DFT (LDA) predicts that La2O2Se (lanthanum oxyselenide) (P-3m1) (-2% uniaxial strain parallel to [0001]) has a hole mass (harmonic mean over directions) of 1.042 m_e.